crystal; space group; case; theory; remark; result
MgZnSiO4; Cm; -; r²SCAN; -; "lattice parameter a 10.15 Å; lattice parameter b 6.002 Å; lattice constant c 7.029 Å; crystal density 3.878 g/cm³; average nearest-neighbor distance ⟨dNN⟩ 1.731 Å; lattice angle β of the conventional cell 133.4 degrees"
L21 TiPd2In; -; (110) slab, 11.2 Å film; optB88-vdW; doubtful: it includes the strain energy of another functional's geometry; E_surf 1.41 J/m2
Se; Pm-3m, No. 221; (111) slab, 16.1 Å film; HSE06; doubtful; density of electronic states g(E) within roughly 0.2 eV on either side of the Fermi level 0.457 states/eV per atom
BaWN3; C2/m, No. 12; (001) slab, 12.4 Å film; optB88-vdW; -; valence band maximum below the vacuum level 3.53 eV
TiCoNi2Al2; Cmmm, No. 65; (010) slab, 12.4 Å film; HSE06; -; WF 4.95 eV
Nb2VAu2; I4/mmm, No. 139; Mo(V), 1 in 5; r²SCAN; -; "lattice parameter a 3.317 Å; lattice constant c 15.33 Å; average distance from the dopant site to its 14 nearest neighbors 2.969 Å; change in cell volume per atom 0.431 %"
VCrMnGe; F-43m, No. 216; (110) slab, 6.1 Å film; PBEsol; doubtful; WF 4.71 eV
Ta6WMo; I4/mmm, No. 139; (100) slab, 11.4 Å film; PBEsol; doubtful; density of electronic states g(E) within roughly 0.2 eV on either side of the Fermi level 0.932 states/eV per atom